Relaxed structures from a DFT study of Ti(CH3) adsorbed on Al-terminated Al3Ti(110) precovered with 5.7 Al(CH3) per nm²

They can include metastable forms and reference structures, such as a clean host or a free molecule. Learned potentials proposed many of the starting structures, and made any amorphous part.

A slab (Al74C9H27Ti19), relaxed in rev-vdW-DF2 with the first 48 atoms held:
129
Lattice="10.842 0 0 -2.7105 12.9145 0 0 0 25" pbc="T T F"
Al 1.355 2.152 6
Al 4.066 2.152 6
Al 6.776 2.152 6
Al 9.487 2.152 6
Al -1.355 6.457 6
Al 1.355 6.457 6
Al 4.066 6.457 6
Al 6.776 6.457 6
Al -1.355 10.762 6
Al 1.355 10.762 6
Al 4.066 10.762 6
Al 6.776 10.762 6
Al 0 0 7.355
Ti 2.711 0 7.355
Al 5.421 0 7.355
Ti 8.132 0 7.355
Ti 0 4.305 7.355
Al 2.71 4.305 7.355
Ti 5.421 4.305 7.355
Al 8.132 4.305 7.355
Al 0 8.61 7.355
Ti 2.711 8.61 7.355
Al 5.421 8.61 7.355
Ti 8.131 8.61 7.355
Al 1.355 2.152 8.71
Al 4.066 2.152 8.71
Al 6.776 2.152 8.71
Al 9.487 2.152 8.71
Al -1.355 6.457 8.71
Al 1.355 6.457 8.71
Al 4.066 6.457 8.71
Al 6.776 6.457 8.71
Al -1.355 10.762 8.71
Al 1.355 10.762 8.71
Al 4.066 10.762 8.71
Al 6.776 10.762 8.71
Ti 0 0 10.066
Al 2.711 0 10.066
Ti 5.421 0 10.066
Al 8.132 0 10.066
Al 0 4.305 10.066
Ti 2.71 4.305 10.066
Al 5.421 4.305 10.066
Ti 8.132 4.305 10.066
Ti 0 8.61 10.066
Al 2.711 8.61 10.066
Ti 5.421 8.61 10.066
Al 8.131 8.61 10.066
Al 1.342 2.147 11.408
Al 9.473 2.148 11.409
Al 4.079 2.166 11.42
Al 6.777 2.153 11.377
Al 1.355 6.446 11.379
Al -1.355 6.466 11.382
Al 4.066 6.461 11.441
Al 6.773 6.473 11.431
Al 4.071 10.747 11.446
Al 6.757 10.73 11.431
Al -1.354 10.767 11.415
Al 1.366 10.77 11.421
Ti 2.751 0.036 12.654
Al 8.089 4.316 12.724
Ti 2.692 8.625 12.736
Ti 8.151 8.643 12.746
Al 8.121 12.843 12.731
Ti 5.4 12.886 12.744
Ti 5.418 4.26 12.831
Al 2.741 4.271 12.912
Al 5.419 8.624 12.857
Al 0.004 8.702 12.872
Ti -0.021 4.287 12.976
Al 2.704 12.889 12.964
Al 6.846 2.143 13.994
Al -1.347 6.641 13.994
Al 1.357 6.631 13.979
Al 1.38 1.949 14.059
Al 9.544 1.928 14.092
Al 4.042 6.443 14.129
Al 6.809 6.429 14.121
Al -1.306 10.776 14.13
Al 4.12 2.107 14.228
Al 1.35 10.726 14.159
Al 4.079 10.743 14.207
Al 6.838 10.748 14.248
Al 8.95 4.287 15.209
Al 1.222 4.307 15.34
Ti 0.095 12.893 15.353
Al 5.571 12.862 15.532
Al 7.728 8.509 15.564
Al 3.16 8.561 15.56
Al -2.567 12.854 15.661
C 4.092 1.513 16.311
Al 5.437 7.096 16.316
Al 5.446 9.827 16.446
H 4.595 0.548 16.583
H 4.797 2.29 16.638
H 3.193 1.649 16.943
H 0.958 8.172 16.928
H -1.07 9.236 17.024
C 8.553 4.258 17.151
C 1.744 4.367 17.243
C 1.969 8.539 17.163
C 8.922 8.551 17.167
C 7.406 0.408 17.265
H 7.128 1.475 17.265
H 7.479 4.108 17.336
H -0.296 11.82 17.329
C -1.182 12.5 17.282
H 2.838 4.371 17.359
H -1.505 7.55 17.375
H 3.789 12.727 17.453
H 9.104 3.433 17.63
H 8.851 5.204 17.629
H 1.867 9.554 17.582
H 1.353 5.282 17.717
H -1.983 11.86 17.701
H 1.337 3.499 17.786
H 5.248 5.012 17.85
H 1.675 0.411 17.998
C 5.354 6.094 18.028
H 2.393 7.896 17.951
H 8.095 0.243 18.105
H 8.369 8.871 18.065
C 5.536 10.243 18.392
H 6.265 6.248 18.627
H 4.49 6.42 18.629
H 6.356 10.936 18.637
H 4.598 10.684 18.762
H 5.71 9.308 18.948

A slab (Al74C9H27Ti19), relaxed in rev-vdW-DF2 with the first 48 atoms held:
129
Lattice="10.842 0 0 -2.7105 12.9145 0 0 0 25" pbc="T T F"
Al 1.355 2.152 6
Al 4.066 2.152 6
Al 6.776 2.152 6
Al 9.487 2.152 6
Al -1.355 6.457 6
Al 1.355 6.457 6
Al 4.066 6.457 6
Al 6.776 6.457 6
Al -1.355 10.762 6
Al 1.355 10.762 6
Al 4.066 10.762 6
Al 6.776 10.762 6
Al 0 0 7.355
Ti 2.711 0 7.355
Al 5.421 0 7.355
Ti 8.132 0 7.355
Ti 0 4.305 7.355
Al 2.71 4.305 7.355
Ti 5.421 4.305 7.355
Al 8.132 4.305 7.355
Al 0 8.61 7.355
Ti 2.711 8.61 7.355
Al 5.421 8.61 7.355
Ti 8.131 8.61 7.355
Al 1.355 2.152 8.71
Al 4.066 2.152 8.71
Al 6.776 2.152 8.71
Al 9.487 2.152 8.71
Al -1.355 6.457 8.71
Al 1.355 6.457 8.71
Al 4.066 6.457 8.71
Al 6.776 6.457 8.71
Al -1.355 10.762 8.71
Al 1.355 10.762 8.71
Al 4.066 10.762 8.71
Al 6.776 10.762 8.71
Ti 0 0 10.066
Al 2.711 0 10.066
Ti 5.421 0 10.066
Al 8.132 0 10.066
Al 0 4.305 10.066
Ti 2.71 4.305 10.066
Al 5.421 4.305 10.066
Ti 8.132 4.305 10.066
Ti 0 8.61 10.066
Al 2.711 8.61 10.066
Ti 5.421 8.61 10.066
Al 8.131 8.61 10.066
Al 4.066 2.143 11.413
Al 6.781 2.167 11.395
Al 6.776 6.435 11.426
Al 9.485 6.448 11.403
Al 1.35 6.451 11.408
Al 4.059 6.454 11.404
Al -1.355 10.779 11.415
Al 1.362 10.774 11.395
Al 4.058 10.762 11.362
Al 6.771 10.781 11.406
Al 1.345 2.12 11.459
Al 9.486 2.157 11.456
Al 2.711 4.264 12.663
Al -0.017 8.623 12.713
Ti 8.098 8.598 12.674
Ti 8.114 0.001 12.751
Ti 0.004 4.311 12.835
Al -2.709 12.905 12.843
Ti 0.012 12.881 12.771
Al 5.412 0.021 12.873
Ti 5.411 4.322 12.86
Ti 2.702 8.613 12.85
Al 5.431 8.612 12.903
Al 8.109 4.335 13.04
Al 6.739 2.134 14.036
Al 4.069 6.403 14.032
Al 1.365 10.81 14.034
Al 4.069 10.906 13.951
Al 4.064 2.083 14.063
Al 1.36 6.428 14.064
Al -1.325 6.614 14.071
Al -1.312 10.676 14.137
Al 6.751 10.732 14.083
Al 1.344 2.103 14.25
Al 9.445 2.057 14.211
Al 6.783 6.519 14.238
Al 2.835 4.267 15.271
Ti 8.077 8.675 15.344
Al -0.415 4.283 15.414
Al 3.548 8.691 15.359
Al 0.083 8.566 15.505
Al 5.743 12.845 15.546
Al -0.381 12.871 15.538
C 7.012 6.927 16.343
Al 8.09 11.359 16.267
Al -0.044 1.145 16.448
H 6.673 5.9 16.565
H 8.011 6.974 16.84
H 6.31 7.596 16.873
H 3.567 12.472 16.94
H 4.192 0.68 17.208
C 2.982 4.409 17.25
C 4.146 9.003 17.221
H 5.161 9.428 17.217
C 0.68 12.839 17.232
C 4.587 12.814 17.17
C -0.788 4.748 17.301
H -0.677 5.835 17.437
C 0.826 8.495 17.368
H 1.157 11.856 17.382
H 4.02 4.687 17.493
H 1.635 7.767 17.533
H 7.224 0.913 17.6
H 9.023 4.467 17.572
H 2.755 3.445 17.728
H 2.31 5.178 17.659
H 8.434 8.999 17.666
H 1.16 9.477 17.736
H 3.485 9.741 17.7
H 4.142 8.09 17.835
C 8.168 10.067 17.819
H 5.003 12.155 17.948
H -0.108 4.245 18
H -0.024 8.182 18
H 2.759 0.13 18.111
C -0.017 1.569 18.398
H 7.237 10.075 18.407
H -1.857 10.442 18.459
H 9.878 2.019 18.73
H 0.802 2.25 18.675
H 0.125 0.635 18.966

A slab (Al74C9H27Ti19), relaxed in rev-vdW-DF2 with the first 48 atoms held:
129
Lattice="10.842 0 0 -2.7105 12.9145 0 0 0 25" pbc="T T F"
Al 1.355 2.152 6
Al 4.066 2.152 6
Al 6.776 2.152 6
Al 9.487 2.152 6
Al -1.355 6.457 6
Al 1.355 6.457 6
Al 4.066 6.457 6
Al 6.776 6.457 6
Al -1.355 10.762 6
Al 1.355 10.762 6
Al 4.066 10.762 6
Al 6.776 10.762 6
Al 0 0 7.355
Ti 2.711 0 7.355
Al 5.421 0 7.355
Ti 8.132 0 7.355
Ti 0 4.305 7.355
Al 2.71 4.305 7.355
Ti 5.421 4.305 7.355
Al 8.132 4.305 7.355
Al 0 8.61 7.355
Ti 2.711 8.61 7.355
Al 5.421 8.61 7.355
Ti 8.131 8.61 7.355
Al 1.355 2.152 8.71
Al 4.066 2.152 8.71
Al 6.776 2.152 8.71
Al 9.487 2.152 8.71
Al -1.355 6.457 8.71
Al 1.355 6.457 8.71
Al 4.066 6.457 8.71
Al 6.776 6.457 8.71
Al -1.355 10.762 8.71
Al 1.355 10.762 8.71
Al 4.066 10.762 8.71
Al 6.776 10.762 8.71
Ti 0 0 10.066
Al 2.711 0 10.066
Ti 5.421 0 10.066
Al 8.132 0 10.066
Al 0 4.305 10.066
Ti 2.71 4.305 10.066
Al 5.421 4.305 10.066
Ti 8.132 4.305 10.066
Ti 0 8.61 10.066
Al 2.711 8.61 10.066
Ti 5.421 8.61 10.066
Al 8.131 8.61 10.066
Al 1.34 2.124 11.448
Al 9.488 2.139 11.435
Al 4.052 2.16 11.405
Al 6.777 2.178 11.434
Al 6.766 6.45 11.368
Al 1.343 6.475 11.41
Al 4.065 6.463 11.402
Al 9.473 6.454 11.401
Al 4.073 10.747 11.409
Al -1.363 10.773 11.428
Al 1.357 10.753 11.432
Al 6.775 10.773 11.432
Al 5.443 0.01 12.727
Al 2.679 4.311 12.661
Al -0.025 8.629 12.744
Ti 8.088 8.586 12.689
Ti 8.102 0.002 12.797
Ti -0.006 4.322 12.788
Ti 5.372 4.332 12.829
Ti 2.697 8.598 12.78
Ti 0.039 12.893 12.75
Al 5.396 8.649 12.921
Al -2.696 12.876 12.872
Al 8.102 4.271 13.013
Al 4.091 2.031 14.036
Al 6.768 6.468 13.977
Al 9.487 2.065 14.142
Al 1.392 6.431 14.074
Al 4.074 6.538 14.057
Al -1.302 6.575 14.058
Al 6.83 10.65 14.144
Al 1.414 10.831 14.112
Al 4.039 10.754 14.085
Al 1.373 2.167 14.206
Al -1.278 10.665 14.206
Al 6.75 2.17 14.256
Al 3.147 4.26 15.227
Ti 5.636 0.013 15.373
Al -0.36 4.246 15.386
Al 8.242 8.559 15.441
Al 2.408 0.005 15.501
Al 0.208 8.57 15.526
Al 5.854 12.735 15.525
C 6.492 2.207 16.339
H 6.164 3.262 16.337
Al -0.009 1.291 16.425
Al 8.207 11.516 16.413
H 5.71 1.7 16.942
H 7.437 2.142 16.902
H 7.137 6.852 17.024
H 2.332 8.688 17.02
C 7.285 7.944 17.084
H 3.543 11.809 17.078
C 4.575 12.247 17.101
C 3.518 0.019 17.211
C 3.132 4.444 17.205
C -0.818 4.835 17.224
H -1.009 5.919 17.223
H 6.291 8.414 17.169
C 1.251 8.636 17.226
H 4.623 0.023 17.337
H 5.15 11.352 17.398
H 4.151 4.714 17.526
H 2.448 5.237 17.54
H 9.113 4.327 17.58
H 2.85 3.499 17.691
H 3.188 0.912 17.77
H 1.053 7.738 17.835
H 0.965 9.52 17.821
H 0.488 12.042 17.776
H 7.335 0.047 17.937
H -0.013 4.628 17.943
H 7.845 8.15 18.006
C 0.059 1.827 18.346
C 8.349 10.895 18.303
H -1.747 10.093 18.408
H 0.83 2.585 18.546
H 9.938 2.235 18.689
H 7.392 10.516 18.693
H -2.178 11.733 18.944
H 0.287 0.946 18.965

A slab (Al74C9H27Ti19), relaxed in rev-vdW-DF2 with the first 48 atoms held:
129
Lattice="10.842 0 0 -2.7105 12.9145 0 0 0 25" pbc="T T F"
Al 1.355 2.152 6
Al 4.066 2.152 6
Al 6.776 2.152 6
Al 9.487 2.152 6
Al -1.355 6.457 6
Al 1.355 6.457 6
Al 4.066 6.457 6
Al 6.776 6.457 6
Al -1.355 10.762 6
Al 1.355 10.762 6
Al 4.066 10.762 6
Al 6.776 10.762 6
Al 0 0 7.355
Ti 2.711 0 7.355
Al 5.421 0 7.355
Ti 8.132 0 7.355
Ti 0 4.305 7.355
Al 2.71 4.305 7.355
Ti 5.421 4.305 7.355
Al 8.132 4.305 7.355
Al 0 8.61 7.355
Ti 2.711 8.61 7.355
Al 5.421 8.61 7.355
Ti 8.131 8.61 7.355
Al 1.355 2.152 8.71
Al 4.066 2.152 8.71
Al 6.776 2.152 8.71
Al 9.487 2.152 8.71
Al -1.355 6.457 8.71
Al 1.355 6.457 8.71
Al 4.066 6.457 8.71
Al 6.776 6.457 8.71
Al -1.355 10.762 8.71
Al 1.355 10.762 8.71
Al 4.066 10.762 8.71
Al 6.776 10.762 8.71
Ti 0 0 10.066
Al 2.711 0 10.066
Ti 5.421 0 10.066
Al 8.132 0 10.066
Al 0 4.305 10.066
Ti 2.71 4.305 10.066
Al 5.421 4.305 10.066
Ti 8.132 4.305 10.066
Ti 0 8.61 10.066
Al 2.711 8.61 10.066
Ti 5.421 8.61 10.066
Al 8.131 8.61 10.066
Al 4.067 2.142 11.413
Al 6.781 2.167 11.395
Al 6.776 6.435 11.426
Al 9.485 6.448 11.403
Al 1.35 6.451 11.408
Al 4.059 6.454 11.404
Al -1.354 10.778 11.415
Al 1.362 10.774 11.395
Al 4.058 10.762 11.362
Al 6.772 10.781 11.406
Al 1.345 2.12 11.459
Al 9.486 2.157 11.456
Al 2.712 4.264 12.663
Al -0.017 8.622 12.713
Ti 8.098 8.598 12.674
Ti 8.115 0.001 12.752
Ti 0.004 4.311 12.835
Al -2.708 12.905 12.843
Ti 0.013 12.881 12.77
Al 5.413 0.021 12.873
Ti 5.411 4.322 12.859
Ti 2.702 8.613 12.85
Al 5.432 8.612 12.902
Al 8.11 4.335 13.04
Al 6.74 2.134 14.036
Al 4.07 6.403 14.032
Al 1.366 10.81 14.034
Al 4.069 10.906 13.951
Al 4.065 2.082 14.063
Al 1.362 6.427 14.064
Al -1.324 6.615 14.071
Al -1.311 10.676 14.136
Al 6.752 10.731 14.083
Al 1.346 2.103 14.249
Al 9.446 2.057 14.211
Al 6.784 6.52 14.239
Al 2.836 4.267 15.271
Ti 8.08 8.676 15.345
Al -0.413 4.284 15.414
Al 3.55 8.691 15.359
Al 0.086 8.565 15.504
Al 5.744 12.846 15.546
Al -0.379 12.871 15.537
C 7.015 6.926 16.344
Al 8.091 11.359 16.267
Al -0.043 1.145 16.448
H 6.681 5.897 16.564
H 8.013 6.976 16.842
H 6.309 7.591 16.875
H 3.566 12.475 16.939
H 4.199 0.667 17.208
C 2.996 4.402 17.25
C 4.146 9.002 17.221
H 5.162 9.426 17.219
C 0.678 12.835 17.232
C 4.587 12.816 17.17
C -0.787 4.749 17.301
H -0.677 5.836 17.438
C 0.828 8.488 17.368
H 1.143 11.847 17.386
H 4.033 4.691 17.486
H 1.636 7.76 17.531
H 7.226 0.914 17.6
H 9.024 4.466 17.571
H 2.785 3.432 17.724
H 2.318 5.161 17.668
H 8.443 8.998 17.663
H 1.162 9.469 17.739
H 3.486 9.74 17.7
H 4.141 8.088 17.835
C 8.172 10.064 17.817
H 5.002 12.155 17.948
H -0.107 4.246 18
H -0.022 8.173 17.999
H 2.758 0.135 18.109
C -0.008 1.571 18.396
H 7.241 10.067 18.405
H -1.855 10.443 18.457
H 9.889 2.022 18.733
H 0.812 2.253 18.669
H 0.136 0.638 18.965

A slab (Al74C9H27Ti19), relaxed in rev-vdW-DF2 with the first 48 atoms held:
129
Lattice="10.842 0 0 -2.7105 12.9145 0 0 0 25" pbc="T T F"
Al 1.355 2.152 6
Al 4.066 2.152 6
Al 6.776 2.152 6
Al 9.487 2.152 6
Al -1.355 6.457 6
Al 1.355 6.457 6
Al 4.066 6.457 6
Al 6.776 6.457 6
Al -1.355 10.762 6
Al 1.355 10.762 6
Al 4.066 10.762 6
Al 6.776 10.762 6
Al 0 0 7.355
Ti 2.711 0 7.355
Al 5.421 0 7.355
Ti 8.132 0 7.355
Ti 0 4.305 7.355
Al 2.71 4.305 7.355
Ti 5.421 4.305 7.355
Al 8.132 4.305 7.355
Al 0 8.61 7.355
Ti 2.711 8.61 7.355
Al 5.421 8.61 7.355
Ti 8.131 8.61 7.355
Al 1.355 2.152 8.71
Al 4.066 2.152 8.71
Al 6.776 2.152 8.71
Al 9.487 2.152 8.71
Al -1.355 6.457 8.71
Al 1.355 6.457 8.71
Al 4.066 6.457 8.71
Al 6.776 6.457 8.71
Al -1.355 10.762 8.71
Al 1.355 10.762 8.71
Al 4.066 10.762 8.71
Al 6.776 10.762 8.71
Ti 0 0 10.066
Al 2.711 0 10.066
Ti 5.421 0 10.066
Al 8.132 0 10.066
Al 0 4.305 10.066
Ti 2.71 4.305 10.066
Al 5.421 4.305 10.066
Ti 8.132 4.305 10.066
Ti 0 8.61 10.066
Al 2.711 8.61 10.066
Ti 5.421 8.61 10.066
Al 8.131 8.61 10.066
Al 1.341 2.124 11.44
Al 9.483 2.147 11.423
Al 4.056 2.154 11.4
Al 6.779 2.174 11.42
Al 6.78 6.445 11.416
Al 1.35 6.465 11.414
Al 4.063 6.452 11.393
Al 9.48 6.451 11.404
Al -1.353 10.775 11.417
Al 1.366 10.761 11.436
Al 4.072 10.756 11.416
Al 6.786 10.777 11.426
Al 5.444 0.041 12.733
Al 2.7 4.269 12.661
Al -0.007 8.635 12.685
Al 5.42 8.601 12.673
Ti 0.04 12.899 12.744
Al 0.017 0.017 12.84
Ti 8.108 0.01 12.786
Ti 0 4.306 12.803
Ti 5.389 4.318 12.792
Ti 2.712 8.587 12.848
Ti 8.124 8.569 12.852
Al 8.101 4.228 12.977
Al 4.074 2.059 14.044
Al 4.082 6.448 14.04
Al -1.341 6.48 14.046
Al 9.482 2.057 14.145
Al 1.386 6.415 14.067
Al 6.768 6.402 14.089
Al -1.301 10.748 14.114
Al 6.789 10.726 14.107
Al 1.428 10.846 14.126
Al 4.053 10.809 14.078
Al 1.369 2.12 14.223
Al 6.736 2.176 14.248
Al 5.405 8.619 15.239
Al 2.913 4.212 15.257
Al 0.213 8.606 15.25
Ti 5.582 0.045 15.384
Al -0.301 4.179 15.42
Al 5.818 12.778 15.518
Al -0.296 12.867 15.496
C 6.49 2.267 16.326
H 6.165 3.322 16.314
Al 8.181 11.448 16.316
Al -0.027 1.24 16.441
H 5.705 1.764 16.929
H 7.433 2.199 16.892
H 3.525 11.816 17.055
C 4.54 12.294 17.093
C 3.512 0.055 17.213
C 3.097 4.517 17.215
C 5.023 8.438 17.18
C 0.366 8.556 17.23
C -0.773 4.759 17.256
H -0.916 5.85 17.273
H 4.615 0.101 17.352
H 4.161 4.701 17.437
H 4.008 8.82 17.376
H 5.138 11.421 17.41
H 5.061 7.381 17.485
H 1.15 7.838 17.515
H 9.127 4.285 17.576
H 2.516 5.387 17.554
H 0.644 9.55 17.613
H 3.147 0.955 17.738
H -0.577 8.251 17.705
H 2.771 3.629 17.777
H 5.74 9.005 17.791
H 0.504 12.088 17.805
H 7.264 0.103 17.923
H 8.104 9.413 17.939
H 0.002 4.505 17.993
C 8.166 10.505 18.064
C 0.069 1.659 18.39
H 0.875 2.368 18.634
H -1.756 10.724 18.63
H 7.313 10.825 18.684
H 9.967 2.088 18.761
H 0.258 0.73 18.952

A slab (Al74C9H27Ti19), relaxed in rev-vdW-DF2 with the first 48 atoms held:
129
Lattice="10.842 0 0 -2.7105 12.9145 0 0 0 25" pbc="T T F"
Al 1.355 2.152 6
Al 4.066 2.152 6
Al 6.776 2.152 6
Al 9.487 2.152 6
Al -1.355 6.457 6
Al 1.355 6.457 6
Al 4.066 6.457 6
Al 6.776 6.457 6
Al -1.355 10.762 6
Al 1.355 10.762 6
Al 4.066 10.762 6
Al 6.776 10.762 6
Al 0 0 7.355
Ti 2.711 0 7.355
Al 5.421 0 7.355
Ti 8.132 0 7.355
Ti 0 4.305 7.355
Al 2.71 4.305 7.355
Ti 5.421 4.305 7.355
Al 8.132 4.305 7.355
Al 0 8.61 7.355
Ti 2.711 8.61 7.355
Al 5.421 8.61 7.355
Ti 8.131 8.61 7.355
Al 1.355 2.152 8.71
Al 4.066 2.152 8.71
Al 6.776 2.152 8.71
Al 9.487 2.152 8.71
Al -1.355 6.457 8.71
Al 1.355 6.457 8.71
Al 4.066 6.457 8.71
Al 6.776 6.457 8.71
Al -1.355 10.762 8.71
Al 1.355 10.762 8.71
Al 4.066 10.762 8.71
Al 6.776 10.762 8.71
Ti 0 0 10.066
Al 2.711 0 10.066
Ti 5.421 0 10.066
Al 8.132 0 10.066
Al 0 4.305 10.066
Ti 2.71 4.305 10.066
Al 5.421 4.305 10.066
Ti 8.132 4.305 10.066
Ti 0 8.61 10.066
Al 2.711 8.61 10.066
Ti 5.421 8.61 10.066
Al 8.131 8.61 10.066
Al 4.053 2.148 11.409
Al 6.763 2.146 11.408
Al 1.357 2.153 11.377
Al 9.5 2.166 11.42
Al 6.776 6.446 11.379
Al -1.355 6.462 11.441
Al 1.353 6.473 11.431
Al 4.066 6.466 11.382
Al -1.35 10.747 11.446
Al 1.336 10.73 11.43
Al 4.067 10.767 11.414
Al 6.788 10.77 11.421
Ti 8.172 0.035 12.654
Al 2.669 4.316 12.727
Ti 2.731 8.643 12.746
Ti 8.114 8.625 12.736
Al 2.701 12.843 12.731
Ti -0.02 12.886 12.744
Ti -0.002 4.259 12.831
Al 8.163 4.271 12.909
Al -0.002 8.624 12.857
Al 5.426 8.703 12.871
Ti 5.402 4.288 12.977
Al 8.125 12.889 12.963
Al 1.426 2.143 13.994
Al 4.075 6.642 13.994
Al 6.779 6.632 13.979
Al 4.124 1.927 14.092
Al 6.802 1.948 14.058
Al 1.389 6.429 14.121
Al 9.464 6.442 14.13
Al 4.116 10.776 14.129
Al 9.542 2.106 14.229
Al -1.341 10.743 14.206
Al 1.417 10.748 14.247
Al 6.771 10.726 14.159
Al 3.543 4.287 15.212
Al 6.657 4.308 15.337
Ti 5.515 12.892 15.353
Al 0.149 12.862 15.532
Al 2.308 8.51 15.563
Al 8.583 8.561 15.56
Al 2.853 12.854 15.661
C 9.513 1.511 16.311
Al 0.018 7.098 16.316
Al 0.027 9.828 16.445
H 10.016 0.545 16.581
H 10.219 2.286 16.639
H 8.614 1.647 16.943
H 6.381 8.177 16.931
H 4.367 9.225 17.008
C 3.147 4.26 17.154
C 7.186 4.366 17.238
C 7.394 8.539 17.165
C 3.503 8.561 17.165
C 1.984 0.411 17.264
H 1.703 1.476 17.261
H 2.072 4.12 17.34
H 5.123 11.819 17.328
C 4.238 12.5 17.281
H 8.281 4.362 17.35
H 3.895 7.556 17.395
H -1.63 12.727 17.457
H 3.691 3.43 17.631
H 3.454 5.203 17.631
H 7.296 9.553 17.588
H 6.804 5.284 17.713
H 3.436 11.86 17.7
H 6.775 3.501 17.784
H -0.159 5.016 17.857
H 7.817 7.891 17.949
H 7.095 0.41 17.998
C -0.056 6.1 18.031
H 2.675 0.252 18.105
H 2.957 8.914 18.055
C 0.114 10.247 18.391
H 0.857 6.258 18.626
H -0.919 6.425 18.634
H 0.928 10.948 18.635
H -0.828 10.679 18.761
H 0.298 9.314 18.948

A slab (Al74C8H24Ti18), relaxed in rev-vdW-DF2 with the first 48 atoms held:
124
Lattice="10.842 0 0 -2.7105 12.9145 0 0 0 25" pbc="T T F"
Al 1.355 2.152 6
Al 4.066 2.152 6
Al 6.776 2.152 6
Al 9.487 2.152 6
Al -1.355 6.457 6
Al 1.355 6.457 6
Al 4.066 6.457 6
Al 6.776 6.457 6
Al -1.355 10.762 6
Al 1.355 10.762 6
Al 4.066 10.762 6
Al 6.776 10.762 6
Al 0 0 7.355
Ti 2.711 0 7.355
Al 5.421 0 7.355
Ti 8.132 0 7.355
Ti 0 4.305 7.355
Al 2.71 4.305 7.355
Ti 5.421 4.305 7.355
Al 8.132 4.305 7.355
Al 0 8.61 7.355
Ti 2.711 8.61 7.355
Al 5.421 8.61 7.355
Ti 8.131 8.61 7.355
Al 1.355 2.152 8.71
Al 4.066 2.152 8.71
Al 6.776 2.152 8.71
Al 9.487 2.152 8.71
Al -1.355 6.457 8.71
Al 1.355 6.457 8.71
Al 4.066 6.457 8.71
Al 6.776 6.457 8.71
Al -1.355 10.762 8.71
Al 1.355 10.762 8.71
Al 4.066 10.762 8.71
Al 6.776 10.762 8.71
Ti 0 0 10.066
Al 2.711 0 10.066
Ti 5.421 0 10.066
Al 8.132 0 10.066
Al 0 4.305 10.066
Ti 2.71 4.305 10.066
Al 5.421 4.305 10.066
Ti 8.132 4.305 10.066
Ti 0 8.61 10.066
Al 2.711 8.61 10.066
Ti 5.421 8.61 10.066
Al 8.131 8.61 10.066
Al 1.344 2.125 11.45
Al 4.07 2.144 11.409
Al 6.782 2.161 11.382
Al 9.485 2.153 11.438
Al 6.785 6.447 11.424
Al 1.348 6.464 11.416
Al 4.065 6.452 11.409
Al 9.48 6.453 11.406
Al -1.359 10.779 11.431
Al 1.358 10.761 11.391
Al 4.063 10.761 11.4
Al 6.781 10.781 11.434
Ti 8.113 0.003 12.741
Al 2.707 4.252 12.665
Al -0.017 8.639 12.679
Al 5.43 8.615 12.677
Ti 0.023 12.904 12.74
Al 0.008 0.025 12.845
Ti 0.002 4.309 12.812
Al 5.431 0.016 12.866
Ti 5.405 4.303 12.851
Ti 2.711 8.61 12.917
Ti 8.121 8.59 12.855
Al 8.113 4.249 12.98
Al 6.746 2.109 14.023
Al -1.343 6.494 14.046
Al 4.059 10.849 14.035
Al 1.375 10.854 14.025
Al 4.078 2.046 14.057
Al 1.388 6.396 14.06
Al 6.775 6.439 14.094
Al 4.091 6.453 14.053
Al -1.321 10.765 14.133
Al 6.744 10.769 14.129
Al 9.443 2.043 14.185
Al 1.384 2.118 14.243
Al 0.331 8.618 15.233
Al 5.248 8.672 15.239
Al 3.002 4.212 15.254
Al -0.334 4.174 15.427
Al -0.416 12.85 15.551
Al 5.809 12.826 15.569
Al 8.122 11.431 16.33
Al -0.019 1.247 16.437
H 6.503 0.644 17.055
H 1.595 12.184 17.088
C 3.032 4.534 17.213
C 5.109 8.465 17.205
C 0.362 8.62 17.214
C 4.613 12.833 17.166
C 0.753 12.889 17.17
H 3.892 0.981 17.317
C -0.778 4.773 17.261
H -0.827 5.873 17.293
H 4.157 11.842 17.324
H 4.15 7.979 17.442
H 4.06 4.82 17.49
H 2.353 5.344 17.515
H 9.079 4.376 17.555
H 5.924 7.84 17.598
H 1.139 7.923 17.565
H -0.605 8.311 17.637
H 0.599 9.628 17.587
H 5.144 9.445 17.703
H 2.761 3.618 17.759
H 8.022 9.391 17.932
H -0.043 4.441 18.006
H 7.886 0.177 18.078
C 8.108 10.479 18.069
H 0.181 12.636 18.077
C 0.022 1.642 18.389
H -1.81 10.678 18.634
H 9.93 2.11 18.733
H 0.858 2.305 18.662
H 7.255 10.81 18.682
H 0.152 0.699 18.943
